Calculated properties

Measurements on H2NiO2 (P-3m1) find an optical gap of 3.7 eV (approximate, p-type, discharged electrode material, optical absorption). rVV10 gives H2NiO2 [C2/m] a calculated E_g of 1.14 eV.
GW (G₀W₀@PBE) predicts that InYAl2N4 [Pm] has a calculated E_g of 2.03 eV.
HSEsol gives ScY2Al3N6 [P3m1] (at the lattice parameters of ScIn2Al3N6) a calculated E_g of 3.28 eV.
PBE0 gives Ge5Si3 [P3m1] (1.5 GPa) a calculated E_g of 1.55 eV.
GGA-PBEsol predicts that Ba2Hf7S16 [R-3] has a calculated E_g of 1.50 eV.
HSE06 gives InAlAsSb [P3m1] a calculated E_g of 0.47 eV.
LDA gives MnFe4B2P [I4/mcm] (-4.5% biaxial strain parallel to (100), zero out-of-plane strain) a calculated E_g of 0.00 eV.
optB88-vdW gives Mn6AuGaC2 [P4/mmm] (+1% biaxial strain in the (100) plane) a calculated E_g of 0.00 eV.